DFT results

Q: What does PBE0 give for BrF₅Sr in P2₁/m?
A: The total (electronic + ionic) dielectric constant is 6.

Task: estimate the G0W0@r2SCAN, with spin-orbit coupling where it matters, averaged at 300 K, over all directions result for Sn3W4S11 in P3 (start: r²SCAN, carriers: holes).
Answer: average hole effective mass (G0W0) 0.84 m0

Task: estimate the DFT (r2SCAN) result for the (20-1) surface of monoclinic Co4Al13 in C2/m (no spin).
Answer: surface formation energy 1.5 J m-2

Q: What does DFT (r2SCAN) give for As₄K₆Mg₃S₁₄ in I2₁3 (temperature: 300)?
A: The phonon thermal conductivity along the c axis at 300 K from r2SCAN Boltzmann transport calculations is 0.47 W/m·K.

Q: What does Boltzmann equation in PET-MAD, on a structure that the potential relaxed and DFT didn't give for B₂Be₂O₅ in Ima2 (temperature: 300)?
A: The directionally averaged lattice contribution to the thermal conductivity at 300 K (MLFF + BTE) is 23.06 W/m·K, the lattice thermal conductivity along the most conductive direction at 300 K from the Boltzmann transport equation with a machine-learned potential is 33.87 W/m·K, the LTC in the most thermally resistive direction at 300 K from the phonon Boltzmann equation with MLIP force constants is 11.81 W/m·K, the κ_L,max/κ_L,min at 300 K (MLIP, BTE) is 2.87, the average isotopically pure lattice thermal conductivity at 300 K (BTE, machine-learning potential) is 23.41 W/m·K and the mean relative phonon linewidth at 300 K (BTE, machine-learning potential) is 0.98 %.

Q: What does G0W0@r2SCAN give for Au₅Cu₉ in R3̄m?
A: The G0W0 electron lifetime at 2 eV is 13.0 fs, the G0W0 electron inelastic mean free path at 2 eV is 12.4 nm, the G0W0 electron inelastic mean free path at 5 eV is 2.1 nm, the τ_h at 2 eV (G₀W₀) is 18.1 fs and the hot-hole inelastic mean free path λ_h at 2 eV from one-shot GW is 1.3 nm.

Q: What does r2SCAN+U give for CeO₄Ti in I4₁/amd?
A: The calculated energy gap is 2.0 eV.

Q: What does r2SCAN+U give for LaMoO₄ in C2/c?
A: The bulk modulus is 131 GPa.

Q: What does DFT (r2SCAN) give for Ca3La3In2 in R-3m?
A: The site magnetic moment (max.) is 0.25 Bohr magnetons, the spontaneous magnetization is 0.00 T, the magnitude of the spin polarization at the Fermi level is 0.00 % and the energy of the lowest non-ferromagnetic order relative to the ferromagnetic state is -4 meV per magnetic atom.

Task: estimate the DFT (r2SCAN) result for F₃Mg₂NbO₂ in Imm2.
Answer: modulus of rigidity 82 GPa and tensile modulus 203 GPa

Q: What does DFT (r2SCAN) give for AuGe₂Pd₈ in C2/m?
A: The modulus of rigidity is 41 GPa and the tensile modulus is 113 GPa.

Task: estimate the hybrid DFT (HSE06) result for ordered BeGe₀.₅Si₀.₅N₂ in I4̄.
Answer: a-axis lattice thermal conductivity at 300 K (BTE, HSE06) 92.21 W/m·K, lattice thermal conductivity along the b axis at 300 K from the Boltzmann transport equation with HSE06 92.21 W/m·K, lattice thermal conductivity along the c axis at 300 K (BTE, HSE06) 112.39 W/m·K, cutoff MFP giving half of the total lattice thermal conductivity at 300 K by the BTE with the HSE06 hybrid functional 257.5 nm, HSE06-BTE average κ_lat at 300 K with no isotope scattering 115.45 W/m·K and τ_4ph⁻¹/τ_tot⁻¹ for heat-carrying phonons at T = 300 K (HSE06, Boltzmann equation) 1.2 %

Task: estimate the TASK result for Ag₄MoO₄ in I4̄.
Answer: calculated difference between the minimum direct gap and the fundamental gap with the TASK functional 0.28 eV

Task: estimate the strained cells' stresses (r2SCAN) result for Cu₂HgSe₄Ti in I4̄2m (temperature: 600, bands: hse06, carriers: holes, doping: 19).
Answer: longitudinal modulus M passed to AMSET 88 GPa

Task: estimate the DFT (r2SCAN) result for In₂O₄W in Cm (non-spin-polarized).
Answer: density 5.48 g/cm³ and crystal binding energy relative to isolated atoms 5.14 eV atom⁻¹

Task: estimate the DFT (r2SCAN) result for AlB₄Co₄ in Immm.
Answer: E_form -0.3 eV atom⁻¹

Q: What does DFT (r2SCAN) give for O₁₂YZr₅ in P1?
A: The modulus of rigidity is 83 GPa and the tensile modulus is 218 GPa.

Q: What does strained cells' stresses (r2SCAN) give for CuSTl in P4/nmm (temperature: 900, bands: hse06, carriers: electrons, doping: 19)?
A: The longitudinal modulus M passed to AMSET is 39 GPa.

Q: What does r2SCAN+rVV10 give for rock-salt magnesium oxide (temperature: 300)?
A: The phonon thermal conductivity along the c axis at 300 K from r2SCAN Boltzmann transport calculations is 62.54 W/m·K.
When it is measured, the thermal conductivity is 36 W/(m K) (filler material).

Task: estimate the r2SCAN+rVV10 result for HgBr2 in Fd-3m.
Answer: magnetic moment 0.0 μB/atom

Task: estimate the DFT (r2SCAN) result for the (110) face of BeCl₂ (beryllium chloride) in Pa3̄.
Answer: ionization potential (IP) 7.0 eV

Task: estimate the r2SCAN+rVV10 result for NaMg2BiSe in P21/c.
Answer: magnetic moment 0.0 μB/atom

Task: estimate the DFT (r2SCAN) result for the (101) surface of Fe2NiBe2Ga in P4/mmm.
Answer: surface formation energy 2.0 J m-2

Task: estimate the hybrid DFT (HSE06) result for Bi₃Sb₁₃Zn₈ in P1.
Answer: calculated energy gap 1.2 eV